First-principles data

TASK on r²SCAN+rVV10 geometries predicts that the short-circuited Mo(110)/Pca2_1-Hf0.5Zr0.5O2(001)/Mo(110) heterostructure (8 cation planes thick, ordered alloy, at -1% biaxial strain, bcc Mo strained to fit the film, abrupt single-domain model, polarization counted from cubic fluorite) (remark: the same calculation in r2SCAN+rVV10 missed its lab check; includes any change in the interface's bonding) has a change in the electron barrier on polarization switching (pointing away from the electrode minus toward it) of -0.17 eV.
PBEsol with a finer k-mesh on r²SCAN+rVV10 geometries gives an MFM capacitor at V = 0 (film: Pca21 Hf0.5Zr0.5O2 (001), both electrodes: TaN (111) with Ta termination) (10 cation planes thick, ordered alloy, rock-salt TaN strained to fit the film, abrupt single-domain model, polarization counted from cubic fluorite) (remark: the same calculation in r2SCAN+rVV10 missed its lab check; an electrode reconstructed; includes any change in the interface's bonding) a change in the electron barrier on polarization switching (pointing away from the electrode minus toward it) of -0.73 eV.
LDA on r²SCAN+rVV10 geometries gives the short-circuited W(110)/Pca2_1-Hf0.5Zr0.5O2(001)/W(110) heterostructure (8 cation planes thick, ordered alloy, bcc W strained to fit the film, single domain, polarization counted from cubic fluorite, with Ga in place of all the outermost cations and 1/2 O removed for each outermost cation at its top interface, at the bottom electrode) (remark: the same calculation in r2SCAN+rVV10 missed its lab check; an interface reacted; includes any change in the interface's bonding) a change in the electron barrier on polarization switching (pointing away from the electrode minus toward it) of -0.42 eV.
TASK on r²SCAN+rVV10 geometries predicts that a RuAl(110)/Pca2_1-Hf0.5Zr0.5O2(001)/RuAl(110) heterostructure under short-circuit boundary conditions (8 cation planes thick, ordered alloy, CsCl-type RuAl strained to fit the film, abrupt single-domain model, polarization counted from cubic fluorite, with 1 O removed for each outermost cation at its top interface, at the top electrode) (remark: the same calculation in r2SCAN+rVV10 missed its lab check; includes any change in the interface's bonding) has a change in the electron barrier on polarization switching (pointing away from the electrode minus toward it) of 1.38 eV.
spin-polarized r²SCAN+rVV10 on geometries relaxed without spin predicts that a shorted capacitor of wurtzite Al0.67Sc0.33N (0001) between Pt(111) electrodes (8 cation planes thick, ordered alloy with zigzag chains of the rarer cation, fcc Pt strained to fit the film, abrupt single-domain model, with Mo in place of the metal of the electrode's first plane at its top interface, at the top electrode) (remark: the same calculation in r2SCAN+rVV10 missed its lab check; an electrode reconstructed; includes any change in the interface's bonding) has a change in the electron barrier on polarization switching (pointing away from the electrode minus toward it) of -0.70 eV.